Within r²SCAN, SnBa₆GeO₂ in Fm-3m (remark: doubtful: the cell and its end members may not have kept one structure) is found to have a mixing energy relative to Ba₃SnO and Ba₃GeO in the Pm-3m structure of 2.793 meV atom⁻¹.